DFT results

Formula	Symmetry	Method	Lowest ω_opt(Γ) (< 0 if imaginary) [1/cm]
tetragonal TaLaCa₂O₆	I4/m	MACE-MPA-0 (machine-learned potential)	-191.7